Calculated properties

DFT-PBEsol run on a single Na adatom on Hf(0001) finished: shortest distance to an Hf atom at the most stable adsorption site = 3.41 angstrom, height above the topmost atom of the clean surface at the most stable adsorption site = 2.86 angstrom, absolute value of the Hirshfeld-projected spin moment on the adatom, most stable site = 0.00 μ_B